magnesium zinc phosphide (Mg2ZnP2) (P3m1, No. 156)
functional: r2SCAN+rVV10
shear modulus: 37 GPa
Young's modulus: 94 GPa

stannite Cu2CdSnSe4
functional: PBEsol
shear modulus: 22 GPa
Young's modulus: 58 GPa

Ga8O5(BO4)(BO3)3 (Cm)
functional: r²SCAN
shear modulus: 70 GPa
Young's modulus: 182 GPa

FeTi16Sn3O40 (P1)
functional: r²SCAN
shear modulus: 96 GPa
Young's modulus: 248 GPa

calcium lanthanum cobalt germanide (CaLaCo4Ge4) (P4/mmm, No. 123)
functional: r²SCAN
shear modulus: 60 GPa
Young's modulus: 149 GPa

β-YAl3 (R-3m)
functional: PBEsol
shear modulus: 57 GPa
Young's modulus: 137 GPa

zinc manganese sulfide (ZnMn2S4) (Fd-3m, No. 227)
functional: r²SCAN
shear modulus: 16 GPa
Young's modulus: 45 GPa

Cu2MgSnSe4 (I-4)
functional: r2SCAN+rVV10
shear modulus: 22 GPa
Young's modulus: 59 GPa

hcp Tc (P63/mmc)
functional: r²SCAN
shear modulus: 131 GPa
Young's modulus: 346 GPa
measured: shear modulus = 123 GPa (hcp, polycrystal, 298 K), Young's modulus = 318 GPa (hcp, polycrystal, 298 K)

silver cadmium indium sulfide (AgCdInS3) (P2_1, No. 4)
functional: r²SCAN
shear modulus: 16 GPa
Young's modulus: 43 GPa

ScNb4C4 (I4/m)
functional: r²SCAN
shear modulus: 158 GPa
Young's modulus: 384 GPa

MgWF6 (R-3)
functional: r2SCAN+U
shear modulus: 17 GPa
Young's modulus: 40 GPa

scandium aluminum boride (ScAlB4) (P6/mmm, No. 191)
functional: r2SCAN+rVV10
shear modulus: 103 GPa
Young's modulus: 264 GPa

Fe5Co2 intermetallic (R-3m, No. 166)
functional: r²SCAN
shear modulus: 109 GPa
Young's modulus: 276 GPa

Zr2MoPd intermetallic (Fm-3m, No. 225)
functional: r2SCAN+rVV10
shear modulus: 67 GPa
Young's modulus: 176 GPa

Ca4Mn3SbO12 (P-1, No. 2)
functional: r2SCAN+U
shear modulus: 88 GPa
Young's modulus: 226 GPa

KSb2Se4 (P-1, No. 2)
functional: r2SCAN+rVV10
shear modulus: 9 GPa
Young's modulus: 25 GPa

SrPdIn2 intermetallic (Cmcm, No. 63)
functional: r²SCAN
shear modulus: 26 GPa
Young's modulus: 66 GPa

Cu3In intermetallic (P6_3/mmc, No. 194)
functional: r²SCAN
shear modulus: 37 GPa
Young's modulus: 102 GPa

silver magnesium indium sulfide (AgMg2InS4) (Cm, No. 8)
functional: r2SCAN+rVV10
shear modulus: 16 GPa
Young's modulus: 45 GPa

copper cadmium oxide (Cu2CdO4) (I4_1/a, No. 88)
functional: r2SCAN+U
shear modulus: 56 GPa
Young's modulus: 148 GPa

Mg17TlAl11 intermetallic (Cm, No. 8)
functional: r²SCAN
shear modulus: 25 GPa
Young's modulus: 65 GPa

titanium tungsten phosphide (TiWP2) (Imm2, No. 44)
functional: r²SCAN
shear modulus: 120 GPa
Young's modulus: 300 GPa

AgAuTe2Se2 (P2/c, No. 13)
functional: r2SCAN+rVV10
shear modulus: 19 GPa
Young's modulus: 49 GPa

HfW31 intermetallic (Fm-3m, No. 225)
functional: r²SCAN
shear modulus: 156 GPa
Young's modulus: 401 GPa

V5Ge3B (P6_3/mcm, No. 193)
functional: r²SCAN
shear modulus: 128 GPa
Young's modulus: 292 GPa

Gd2NCl2 (P-3m1, No. 164)
functional: r2SCAN+rVV10
shear modulus: 25 GPa
Young's modulus: 63 GPa

scandium zinc nitride (Sc2ZnN) (Cmcm, No. 63)
functional: r²SCAN
shear modulus: 57 GPa
Young's modulus: 147 GPa

zinc molybdenum oxide (Zn3Mo2O9) (P2_1/m, No. 11)
functional: PBEsol
shear modulus: 27 GPa
Young's modulus: 67 GPa

strontium yttrium oxide (Sr2YO3) (Immm, No. 71)
functional: r²SCAN
shear modulus: 71 GPa
Young's modulus: 176 GPa

calcium nickel platinum fluoride (Ca8NiPt7F48) (R-3, No. 148)
functional: r²SCAN
shear modulus: 14 GPa
Young's modulus: 35 GPa

Y10C3Sb4 (I4/mmm, No. 139)
functional: r²SCAN
shear modulus: 48 GPa
Young's modulus: 120 GPa